r2SCAN+rVV10 gives a (11$\bar{2}$0)-oriented PbSnSTe surface (space group R3m, #160) (4.3 Å thick) a conduction band minimum below the vacuum level of 3.42 eV.
HSE06@PBE gives the (100) surface of Li2GeO3 (space group Cmc21) (14.5 Å film) a conduction band minimum below the vacuum level of 1.86 eV.